Calculated properties

Formula	System	Method	Remark	Cl binding energy at fixed charge state q = +1 (free-atom reference, positive = bound) [eV]	Energy released on binding a free Cl atom, with the Fermi level at the conduction-band minimum of amorphous InGaZnO$_4$ [eV]
an O vacancy with added Cl near the interface of amorphous SiO2 on amorphous InGaZnO4	0.3 Å into the amorphous SiO2 from interface 1	HISS	one site in one model; not checked against measurements	3.53	3.00